| compound | symmetry | method | ΔH_mix relative to BiS2 (C2/m) and SbS2 (C2/m) [meV atom⁻¹] |
|---|---|---|---|
| Bi3SbS8 | Cm | r2SCAN+D3(BJ) | 3.197 |